Computed values

RPBE//rev-vdW-DF2 predicts that cyclo[C(CH(CH2)2)CHCC(CH3)(O)CHCH]_ad → cyclo[C(CH(CH2)2)CCHC(CH3)(O)CCH]_ad + H_ad on the (10-15) surface of Ru (remark: not checked against measurements) has a ΔE of reaction with adsorbates at infinite separation of 0.09 eV. RPBE//rev-vdW-DF2 gives Mo(CH3)Cl3* dissociation into MoCl3* and CH3* on Mo(110) (remark: this method puts whole depositions too far uphill; a bond is so stretched that an adsorbate may be little more than its pieces) a ΔE of reaction with adsorbates at infinite separation of 0.12 eV.